First-principles data

compound  symmetry  method  remark  result
Sr6HfO8  Fm-3m  DFT-r2SCAN  -  lowest optical phonon frequency at Γ (imaginary shown as negative) 70.37 cm⁻¹; isotropic average of the lattice thermal conductivity tensor at 300 K 5.016 W m-1 K-1; average κL at 300 K (isotopically pure) 5.029 W m-1 K-1
Y2Se2Te  No. 71  DFT-PBEsol  -  lowest optical phonon frequency at Γ (imaginary shown as negative) 35.33 cm⁻¹; one-third of the trace of the high-frequency dielectric tensor 8.165; isotropic average of the lattice thermal conductivity tensor at 300 K 4.037 W m-1 K-1; average κL at 300 K (isotopically pure) 4.083 W m-1 K-1; mean long-wavelength refractive index 2.857
S  No. 67  DFT (LDA)  doubtful: it relaxed to a cell whose proportions differ from the given one's by over 8%  lowest optical phonon frequency at Γ (imaginary shown as negative) 77.96 cm⁻¹
CdSbO2I  No. 11  DFT-HSE06  -  lowest optical phonon frequency at Γ (imaginary shown as negative) 40.49 cm⁻¹